DFT results

r2SCAN run on BaCo2Ge2 (I4/mmm), (001) surface, another cut finished: surface formation energy = 1.0 J m-2
PBE run on CsY2Te3 (P-6m2) finished: calculated band gap = 0.0 eV
r2SCAN (on a learned potential's structures, which DFT didn't relax again where its forces were small, with any size correction from that potential's own relaxations) run on Ca2SnO4 (Pbam), ion: Cu, by: interstitial, directions: 1 finished: activation energy for interstitial copper hopping = 0.63 eV
PET-MAD, by classical dynamics run on LuCoO3 (P21/m), element: O, temperature: 1200, vacancies: 2 (remark: perhaps an upper limit) finished: base-10 logarithm of the oxygen tracer diffusivity D* (or its upper bound) at 1200 K and 2% vacancies on the O sublattice, by MD using a universal MLIP = -7.04 cm²/s
r2SCAN run on HfO2: monoclinic HfO2 with 1 C, 1 N and 1 H added, and 1 O removed, structure 05b69b finished: E − E_start = -1.34 eV
Quantum ESPRESSO (PBE, equivalent core) run on dimerized HO-Si(CH2)-O-Si-CCH surface subjected to +2% strain finished: O(1s) core-electron binding energy shift = 0.23 eV, Si 2p chemical shift for the right-hand atom = 1.45 eV
learned potential, on a structure that it relaxed and DFT didn't run on DyCo2NiB2 (Cmmm), (110) facet finished: nitrogen adatom adsorption energy E_ad predicted by an ML potential on its own relaxed structure = -1.41 eV
r2SCAN+rVV10 run on CsCl-type HfRh, (110) facet finished: work function Φ = 4.1 eV
r2SCAN run on Zn2SnF6 (P-31m) finished: mean atomic volume = 14 Å³ per atom
r2SCAN run on Th4C3N (Pm-3m), (100) facet finished: surface formation energy = 0.9 J m-2
HSE06 run on LiZn5SiP9 (Pnma) finished: calculated band gap = 0.7 eV
r2SCAN+rVV10 run on Cs2PdBr4 (P4/mmm), (101) facet finished: surface formation energy = 0.2 J m-2
r2SCAN+rVV10 run on Li2PbZnO4 (I-42m) finished: mean atomic volume = 12 Å³ per atom
r2SCAN+rVV10 run on ZrTe3 (P21/m) finished: exfoliation energy per unit area = 23.5 meV/Å^2, E_exf (no vdW term) = 6.6 meV/Å^2
r2SCAN run on Be15GeS16 (I-43m) finished: mean atomic volume = 15 Å³ per atom
r2SCAN run on ThTc2Si2 (I4/mmm) finished: crystallographic density D_x = 9.04 g/cm3, signed distance to the hull of all other phases (positive above) = -1 meV atom⁻¹, cohesive energy E_c = 6.25 eV atom⁻¹, DOS at the Fermi level = 0.89 per eV per atom
r2SCAN run on LiPr2Ni2 (P4/mbm), (201) facet, no spin finished: work function Φ = 3.0 eV
r2SCAN run on BaSrPtBi (F-43m) finished: calculated band gap = 0.0 eV
rev-vdW-DF2 run on Zr2CBr2 (P-3m1) finished: mean atomic volume = 20 Å³ per atom
r2SCAN+rVV10 run on LaBSe3 (P21/c), (100) facet finished: surface formation energy = 0.4 J m-2
r2SCAN+rVV10 run on Na2Mg2Hf6Tc5 (I4/mmm) (remark: metallic, and in good metals electrons carry most of the heat) finished: average sound velocity v_m = 2.04 km s⁻¹, max. P-wave velocity V_P over all directions = 4.76 km s⁻¹, minimum sound velocity over all directions = 1.46 km s⁻¹, polycrystalline specific acoustic impedance ρv_L = 31.7 MRayl, Cahill minimum thermal conductivity κ_min at 300 K = 0.53 W/(m K)
r2SCAN+rVV10 run on HgCdGeS4 (I-4) finished: crystallographic density D_x = 5.23 g/cm3, signed distance to the hull of all other phases (positive above) = 6 meV atom⁻¹, cohesive energy E_c = 3.10 eV atom⁻¹
r2SCAN+rVV10 run on BaSn2H (P3m1) finished: mean atomic volume = 27 Å³ per atom
r2SCAN run on ScCu4Sn (F-43m) finished: net magnetic moment μ = 0.0 μB/atom
VASP (PBEsol) run on MoSe2:Ta ([Ta] = 10^20 cm⁻³, growth temperature 1050 °C, anion share 0.3) finished: log₁₀ of the free-hole density n_h in cm⁻³ = 20.00, E_A − E_V = 0.0840 eV, log10 of the solubility limit in cm⁻³ = 21.15, supersaturation in energy terms = -0.696 eV
PBE run on NiAs-type NiBi (P63/mmc) finished: net magnetic moment μ = 0.0 μB/atom
r2SCAN+rVV10 run on Yb3Cu2Te4 (F-43m) finished: calculated band gap = 0.0 eV
HSE06 run on CsTcO4 (Pnma) finished: calculated band gap = 5.1 eV
RPBE run on full-Heusler Pd2MnGe, (210) facet finished: O adsorption energy (RPBE) = 0.83 eV, ΔE_CO* (RPBE) = -0.92 eV, ΔE_O* − ΔE_CO* from RPBE = 1.75 eV
r2SCAN+rVV10 run on CaGe2P2 (R-3m) finished: crystallographic density D_x = 4.02 g/cm3, signed distance to the hull of all other phases (positive above) = 87 meV atom⁻¹, cohesive energy E_c = 3.99 eV atom⁻¹, DOS at the Fermi level = 0.07 per eV per atom
PBE run on silver deposited at 0.05 monolayers per second on the (100) face of silver at 250 K and +2% strain finished: E_diff (terrace) = 0.469 eV, step-descent barrier = 0.453 eV
r2SCAN run on LuOF (F-43m), (110) facet finished: surface formation energy = 1.1 J m-2